Simulation summary

Formula & System & Theory & Remark & Result \\
\hline
amorphous SiO$_{2}$ surface with OH at an areal density of 4.1 nm⁻² & Ge atom (in GeI2; bonded to 2 I, and to 2 O of the surface) of the adsorbed product of the step O-H* + O-GeI3* → (O)2GeI2* + HI (earlier: GeI4 binds at O-H and loses I as HI), adsorbate coverage of 0.69 per nm² & HSE06 ΔSCF on r2SCAN+rVV10 geometries & its lab check passed, but had no case like this; one small patch, and a learned potential made the glass; the surface is metastable, as it has a lower form; a 3p hole stands in for the 3d one; the product may have lower forms & Ge 3d5/2 binding energy (referenced to the vacuum level of the adsorbate-free surface, calibrated to one measured line) 38.40 eV \\
β-Si$_{3}$N$_{4}$(0001) surface with 6.0 NH$_{2}$/nm² and 6.0 NH/nm² & reaction N-SiH2(NHtBu)* + H → N-SiH(NHtBu)* + H2 (hydrogen abstraction by a radical; following N-H* + SiH2(NHtBu)2 → N-SiH2(NHtBu)* + tBuNH2; the grafted Si is bonded to one NH of the surface), in-plane supercell area of 1.50 nm² & HSE06-D3(BJ)//r2SCAN+rVV10 & - & E$_{LUMO}$ − E$_{vac}$ of the slab after reaction, with any gaseous byproduct removed -1.66 eV \\
NO(ads) on PF$_{3}$-precovered Ir(111) with a PF$_{3}$ areal density of 2.9 × 10^14 cm⁻² & in-plane cell area 1.03 nm² & optB88-vdW//rev-vdW-DF2 & the same calculation in rev-vdW-DF2 missed its lab check on clean surfaces & adsorption energy E$_{ads}$ (negative = bound) -2.15 eV; shift in adsorption energy vs. the clean surface (positive if weaker) 0.00 eV \\
O vacancy with added N near the amorphous SiO$_{2}$/amorphous InGaZnO$_{4}$ interface & at a depth of 3.1 Å in amorphous InGaZnO$_{4}$ from interface 2 & r2SCAN meta-GGA & one site in one model; a metastable level in HSE06; the glass itself may hold the carrier; the same calculation in HSE06 missed its lab check & Fermi level above the amorphous InGaZnO$_{4}$ VBM at which charge states +2 and +1 have equal formation energy 0.52 eV; Fermi level above the amorphous InGaZnO$_{4}$ VBM at which charge states +1 and 0 have equal formation energy 0.67 eV; Fermi level above the amorphous InGaZnO$_{4}$ VBM at which charge states 0 and -1 have equal formation energy 1.05 eV \\